compound & symmetry & theory & result \\
\hline
TmMoO$_{4}$F & P2$_{1}$/c & r2SCAN & electron mass (along a) 2.6 m_e; electron mass (normal to the ab plane) 3.5 m_e; electron mass (along b) 16 m_e \\
K3CrBr6 & P21/c & r2SCAN+U+rVV10 & electron mass (along b) 4.6 m_e; electron mass (at 5° from a) 6.9 m_e; electron mass (at 5° from the normal to the ab plane) 12 m_e \\
ScCuGe & Pnma & r2SCAN & electrons per atom (filled shells, Sc 3d) 1.9; band centre from the Fermi level (filled shells, Sc 3d) -2.24 eV; electrons per atom (filled shells, Cu 3d) 9.7; band centre from the Fermi level (filled shells, Cu 3d) -3.60 eV; electrons per atom (filled shells, Ge 4s) 1.4; band centre from the Fermi level (filled shells, Ge 4s) -9.21 eV \\
Sc$_{3}$SbP & Pmmn & r2SCAN & states at the Fermi level per eV per atom of its element (Sc 3d) 0.81; states at the Fermi level per eV per atom of its element (Sb 5s) 0.002; states at the Fermi level per eV per atom of its element (Sb 5p) 0.051; states at the Fermi level per eV per atom of its element (P 3p) 0.050 \\